{"compound": "SrTh3RuS3", "space_group": "Pm-3m, no. 221", "method": "the learned potential PET-MAD, at its own relaxed structure and not DFT's", "volume in a learned potential, at its own relaxed structure [Å³ per atom]": 24.71, "formation energy in a learned potential, at its own relaxed structures [eV per atom]": -1.787, "energy above rivals in a learned potential, at its own relaxed structures [meV per atom]": 2}
{"compound": "BaNi13", "space_group": "Fm-3c, no. 226", "method": "the learned potential PET-OMATPES, at its own relaxed structure and not DFT's", "volume in a learned potential, at its own relaxed structure [Å³ per atom]": 12.74, "formation energy in a learned potential, at its own relaxed structures [eV per atom]": 0.029, "energy above rivals in a learned potential, at its own relaxed structures [meV per atom]": 40}